Calculated properties

1. SrZn₂As₂ (space group #164): LDA volume 21 Å³ per atom
2. ordered Mg₀.₂₅Zn₀.₇₅O (space group #38): r2SCAN hole mass (harmonic mean over directions) 0.721 m_e